Computed values

## Sc2SnGeO7 in Cm, monoclinic
r²SCAN results
remark: doubtful
harmonic mean of the directional hole effective masses: 2.225 m₀

## CdAl4As4Te in R3m
mBEEF results
harmonic mean of the directional hole effective masses: 0.396 m₀

## ScBiOS2 in Ima2, orthorhombic
PBEsol results
harmonic mean of the directional hole effective masses: 1.466 m₀

## BaMgSnSe4 in P4/nbm, tetragonal
PBEsol results
harmonic mean of the directional hole effective masses: 0.661 m₀
Voigt–Reuss–Hill shear modulus: 12.68 GPa
VRH Young's modulus: 32.34 GPa
C11: 44.97 GPa
C12: 12.51 GPa

## Pb2SrS3 in Immm, orthorhombic
PBEsol results
harmonic mean of the directional hole effective masses: 0.247 m₀
Voigt–Reuss–Hill shear modulus: 31.02 GPa
VRH Young's modulus: 78.96 GPa
Poisson's ratio (Hill): 0.273
polycrystalline longitudinal sound velocity: 3.954 km/s

## LuYO3 in P21/m
LDA results
remark: doubtful
harmonic mean of the directional hole effective masses: 1.470 m₀

## CaPdP2O6 in R3, rhombohedral
WC results
remark: doubtful
harmonic mean of the directional hole effective masses: 2.700 m₀

## LiNiBr4 in I-4, tetragonal
PBEsol+SOC results
remark: not the ground state
harmonic mean of the directional hole effective masses: 1.364 m₀
highest spin moment of any atom: 1.529 Bohr magnetons
maximum on-site orbital magnetic moment (absolute value): 0.136 Bohr magnetons

## Li2Ga2Se3Te in C2, monoclinic
LDA results
harmonic mean of the directional hole effective masses: 0.395 m₀

## SrCaSeTe in R3m, rhombohedral
MS2 results
harmonic mean of the directional hole effective masses: 0.434 m₀

## Li2RaPbSe4 in I-42m, tetragonal
rVV10 results
harmonic mean of the directional hole effective masses: 0.773 m₀

## Ir4P4Te3S in R3, rhombohedral
PBEsol results
harmonic mean of the directional hole effective masses: 0.375 m₀
Voigt–Reuss–Hill shear modulus: 107.8 GPa
VRH Young's modulus: 269.4 GPa
max. Γ phonon freq. (computed cell): 406.9 cm-1
enthalpy of mixing ΔH_mix from the P213 end members IrPTe and IrPS: 63.92 meV atom⁻¹
Poisson's ratio (Hill): 0.250

## Cd3ZnTe4 in Pmm2, orthorhombic
r²SCAN results
harmonic mean of the directional hole effective masses: 0.226 m₀
max. Γ phonon freq. (computed cell): 169.4 cm-1

## Ba2C3 in Pnnm, orthorhombic
PBEsol results
harmonic mean of the directional hole effective masses: 1.001 m₀
Voigt–Reuss–Hill shear modulus: 16.11 GPa
VRH Young's modulus: 43.84 GPa
Poisson's ratio (Hill): 0.360
polycrystalline longitudinal sound velocity: 4.015 km/s

## CsKS in P4/nmm, tetragonal
PBEsol results
harmonic mean of the directional hole effective masses: 1.599 m₀
Voigt–Reuss–Hill shear modulus: 7.80 GPa
VRH Young's modulus: 20.50 GPa
C11: 30.85 GPa
C12: 6.80 GPa

## Ag2ZnGeS4 in I-42m
rev-vdW-DF2 results
harmonic mean of the directional hole effective masses: 0.207 m₀

## LiInZrSe3 in P21/m, monoclinic
optB88-vdW results
harmonic mean of the directional hole effective masses: 0.516 m₀

## ScIn2N3 in P-3m1, trigonal
MS2 results
harmonic mean of the directional hole effective masses: 0.413 m₀

## BeAgAuGeS4 in I-4, tetragonal
r²SCAN results
harmonic mean of the directional hole effective masses: 0.369 m₀

## ThOHCl in R-3m, rhombohedral
vdW-DF2 results
harmonic mean of the directional hole effective masses: 0.994 m₀
Voigt–Reuss–Hill shear modulus: 26.02 GPa
VRH Young's modulus: 65.31 GPa
C11: 155.0 GPa
C12: 42.06 GPa

## Ba3CaS4 in P4/mmm, tetragonal
LDA (VWN) results
harmonic mean of the directional hole effective masses: 0.563 m₀

## K2ScF5 in P4/mmm, tetragonal
PBEsol results
remark: doubtful
harmonic mean of the directional hole effective masses: 4.261 m₀

## LiCaTeI in R3m
mTASK results
remark: doubtful
harmonic mean of the directional hole effective masses: 2.324 m₀

## Ba5Bi2OS in P4/mmm
r²SCAN results
harmonic mean of the directional hole effective masses: 0.239 m₀

## K2YSbTe4 in P2/m, monoclinic
r²SCAN results
remark: doubtful
harmonic mean of the directional hole effective masses: 0.533 m₀

## SrSnTeO6 in P312, trigonal
rev-vdW-DF2 results
harmonic mean of the directional hole effective masses: 4.166 m₀

## Zn2GaPN4 in I-4, tetragonal
r²SCAN results
harmonic mean of the directional hole effective masses: 1.002 m₀

## MgCaZn3Se5 in Imm2, orthorhombic
PBEsol results
harmonic mean of the directional hole effective masses: 0.818 m₀

## Ba3Sc3Ge2SbO14 in P321, trigonal
r2SCAN-L results
harmonic mean of the directional hole effective masses: 4.728 m₀

## MgZn2As2 in P-3m1
TM results
remark: doubtful: the cell isn't fully relaxed
harmonic mean of the directional hole effective masses: 0.214 m₀

## BaZnOTe in P63mc, hexagonal
r²SCAN results
harmonic mean of the directional hole effective masses: 0.367 m₀

## scandium orthovanadate in P2/c, monoclinic
HLE17 results
remark: doubtful
harmonic mean of the directional hole effective masses: 1.645 m₀